DFT results

- MnTcO3 (R3c), (11-23) surface: r2SCAN+U (remark: may be polar) E_surf 1.60 J/m²
- titanium molybdenum cobalt germanide (TiMoCo2Ge2) (I-42d), (100) slab, non-spin-polarized: r2SCAN+rVV10 (remark: may be polar) E_surf 2.93 J/m²
- Zr3Os3Si2B (P-62m), (11-21) surface: r²SCAN E_surf 2.25 J/m²
- chromium sulfide (Cr2S3) (R-3c), (0001) slab: r²SCAN E_surf 0.31 J/m²
- Cs3SiTe3 (C2/m), (001) slab: r²SCAN E_surf 0.23 J/m²
- zinc-blende InAs (F-43m), (100) surface: r2SCAN+rVV10 E_surf 0.87 J/m²; vs expt.: InAs (F-43m): surface energy = 0.43 J/m² (single crystal, (110) face, indentation)
- iron germanide (Fe2Ge) (Pbcm), (001) slab: r²SCAN (remark: perhaps lowered by a distortion) E_surf 1.21 J/m²
- manganese iron boride (MnFeB) (P63mc), (20-21) slab, non-spin-polarized: GGA-PBEsol E_surf 3.43 J/m²
- NaAlPo2 (I-42d), (101) slab: r²SCAN (remark: may be polar) E_surf 0.37 J/m²
- lead chromium oxide (PbCrO4) (P21/c), (010) slab, non-spin-polarized: r2SCAN+rVV10 E_surf 0.42 J/m²
- K5BaNb6O18 (Immm), (001) surface: r²SCAN E_surf 0.99 J/m²
- niobium vanadium silicide (NbV2Si) (P42/mmc), (112) slab: r²SCAN E_surf 2.16 J/m²